Simulation summary

reaction SiF* → F* + Si* on Si-terminated NbSi2(10-12) precovered with 13.7 Si per nm², slab area 1.53 × 10⁻¹⁴ cm² per cell | r²SCAN+rVV10//rev-vdW-DF2 (remark: not checked against measurements; the surface itself rearranges; the layer has a lower arrangement that the search missed) | reaction energy E_rxn, non-interacting separate adsorbates: -0.36 eV
wurtzite GaN (space group P63mc), Mn on Ga's site next to P on N's site, charge +1, Cs but nearly C3v symmetry, local vibrational mode: the 3rd highest of 3, in a phonon gap | HSE06 at r²SCAN's lattice (remark: its lab check passed, but had no case like this) | harmonic vibrational frequency: 433 1/cm